Calculated properties

## SiC (space group I4̄m2), under -1.2% of biaxial strain in the (001) plane
PBE results
a-axis lattice constant: 3.060 Å
c: 4.426 Å

## Ti2MoCN2 (space group P-6m2), P substituting for N, 1 in 8
PBEsol results
a-axis lattice constant: 2.924 Å
c: 8.397 Å
⟨d_NN⟩ (dopant site, 6-fold coordination): 2.316 Å
relative variation of the volume per atom: 4.571 %